HSE06 ΔSCF on r²SCAN+rVV10 geometries gives a surface Hf atom (bonded to 6 O, and to Br of the adsorbate; 1.8 Å below the adsorbate-free surface's top heavy atom) beside the adsorbed product of the step O-H* + O-HfBr3* → (O)2HfBr2* + HBr (earlier: HfBr4 binds at O-H and loses Br as HBr) on hydroxylated monoclinic HfO2(-111) surface (2.3 terminal OH/nm², 2.3 bridging OH/nm²) (surface coverage 0.76 nm⁻²) (remark: its lab check passed, but had no case like this; the product may have lower forms; less sure for a transition metal in a compound) a core-level Hf 4f7/2 binding-energy shift (relative to the substrate's own line) of 0.10 eV.